Simulation summary

La4B2O2N3 (space group Cm)
functional: TPSS
remark: doubtful: it includes the strain energy of another functional's geometry
energy of mixing from La4B2N5 and La4B2O5 in the C2/m structure: -28.84 meV/atom